Calculated properties

When sodium lithium beryllium phosphide (NaLiBe₂P₂) (P3̄m1, No. 164) is calculated with PBEsol, the mean electron mass is 0.40 electron masses.

When Ga3Al2P3As2 (R3m) is calculated with MGGAC, the mean electron mass is 0.36 electron masses.

When cesium sodium tantalum selenide (Cs₂NaTaSe₄) (I4̄2m, No. 121) is calculated with vdW-DF3-opt1, the mean electron mass is 0.75 electron masses.

We ran r²SCAN+D3(BJ)-ATM on lutetium silver gallium sulfide (LuAg₂GaS₄) (I4̄, No. 82) and found that its mean electron mass is 0.29 electron masses.

When lithium tantalum niobium oxide (Li₂Ta₃Nb₃O₁₆) (C2, No. 5) is calculated with r²SCAN+D3(BJ), the mean electron mass is 1.65 electron masses.

When potassium titanium hydride (K₂TiH₆) (P6̄2m, No. 189) is calculated with r²SCAN, the mean electron mass is 2.28 electron masses.

When lithium azide (LiN₃) (R3̄m, No. 166) is calculated with r²SCAN, the mean electron mass is 1.56 electron masses.

We ran r²SCAN+rVV10 on Bi₂SbAsSe₂Te₄ (Pm, No. 6) and found that its mean electron mass is 0.14 electron masses.

We ran rVV10 on HSbS2 (C2/m) and found that its mean electron mass is 0.40 electron masses.

We ran r²SCAN on strontium calcium magnesium antimonide (Sr₂CaMg₆Sb₆) (P3̄1m, No. 162) and found that its mean electron mass is 0.31 electron masses.

When Cs₂SnF₃Br (I4mm, No. 107) is calculated with HSE06, the mean electron mass is 0.50 electron masses.

We ran r²SCAN on lanthanum scandium aluminum oxide (La₂ScAlO₆) (R3̄, No. 148) (remark: doubtful: two programs disagree under PBEsol) and found that its mean electron mass is 2.84 electron masses.

When MgAlBF₈ (Cm, No. 8) is calculated with HSE06+D3(BJ), the mean electron mass is 0.62 electron masses.

We ran PBEsol+D3(BJ)-ATM on cesium hexafluorotantalate(V) (CsTaF₆) (Fm3̄m, No. 225) (remark: doubtful) and found that its mean electron mass is 6.79 electron masses.

When TeSO₄ (Ima2, No. 46) is calculated with r²SCAN, the mean electron mass is 0.65 electron masses.

We ran HLE17 on AgBGeO₄ (I4̄, No. 82) and found that its mean electron mass is 0.47 electron masses.